First-principles data

Crystal & Symmetry & Theory & Result \\
\hline
orthorhombic Na$_{2}$CoS$_{2}$ (sodium cobalt sulfide) & Ibam, orthorhombic & r²SCAN & average partial charge on sodium by Bader partitioning 0.86 e; average partial charge on cobalt by Bader partitioning 0.80 e; average partial charge on sulfur by Bader partitioning -1.26 e \\
tetragonal PtSrTi & P4/nmm & r²SCAN & Sr-site V$_{zz}$ -0.73 ×10²¹ V/m²; strontium electric field gradient (EFG) asymmetry parameter 0.00; magnitude of C$_{Q}$(Sr) 5.41 MHz; maximum strontium nuclear quadrupole resonance (NQR) frequency 0.902 MHz; Ti-site V$_{zz}$ 2.67 ×10²¹ V/m²; titanium electric field gradient (EFG) asymmetry parameter 0.00 \\
tetragonal lithium hexafluororhodate(IV) & P4$_{2}$/mnm & r²SCAN & 4d-projected electron count per Rh site in the occupied bands 6.6; centre of gravity of the occupied Rh 4d states with respect to the top of the valence band -3.39 eV; 2p-projected electron count per F site in the occupied bands 5.6; centre of gravity of the occupied F 2p states with respect to the top of the valence band -3.81 eV \\
monoclinic Cs$_{2}$Po$_{3}$Si & C2/m & r2SCAN+rVV10 & calculated minimum direct band gap 1.14 eV; calculated band gap including spin-orbit coupling 0.68 eV \\